DFT results

amorphous InGaZnO4 (cooled at 3 K/ps), In atom (bonded to 6 O at 2.12 to 2.28 Å), defect-free, quenched sample 2 / r2SCAN with semicore states (remark: such values missed their lab check, which had only other elements; a learned potential made the glass; the sign means little, as η is near 1) / C_Q(¹¹⁵In): 156 MHz